First-principles data

When Cu3MoAsSe3 (Pma2) is calculated with DFT-r2SCAN, the mass per unit volume is 5.70 g/cm^3, the ΔE vs. competing phases is 11 meV atom⁻¹ and the atomization energy per atom is 3.80 eV atom⁻¹.
We ran DFT-r2SCAN on Sn3Pt12Mn (#123) and found that its mass per unit volume is 17.86 g/cm^3, its ΔE vs. competing phases is 3 meV atom⁻¹, its atomization energy per atom is 5.46 eV atom⁻¹ and its DOS at the Fermi level is 0.50 per eV per atom.
When MoZn6Hg12O17 (#8) is calculated with DFT-HSE06, the calculated direct gap E_g^dir is 0.31 eV.
We ran DFT-HSE06 on AgYBaSe3 (#63) and found that its calculated direct gap E_g^dir is 2.40 eV.